DFT results

## Ra3In2(PO4)4 (space group No. 14), (010) surface plane
r2SCAN results
IP: 6.09 eV

## CdGa2SiN4 (space group No. 121)
r2SCAN results
magnetization M: 0.00 μ_B/atom